{"compound": "baddeleyite-type HfO2", "system": "N_O–S_O, in its lowest form at each charge", "method": "r2SCAN meta-GGA", "remark": "not checked against measurements", "trace of the relaxation volume tensor for q = -1, E_F at the VBM [Å^3]": 6.5, "ΔV_rel (q = -1, E_F = E_C) [Å^3]": 5.7, "dE_f/dε_∥ ((001) biaxial strain, tension positive, charge state -1, E_F = E_VBM) [meV/%]": -327, "dE_f/dε (uniaxial stress ∥ [100], tensile ε > 0, q = -1, E_F = E_VBM) [meV/%]": -68}